We ran HSE06+D3(BJ) on INbO₂ (space group Pnma, orthorhombic) (remark: doubtful: it includes the strain energy of another functional's geometry) and found that its formation energy is -2.2 eV per atom.

We ran DFT (PBEsol) on AgHgLiSe₄Si (space group Pc, monoclinic) and found that its formation energy is -0.5 eV per atom.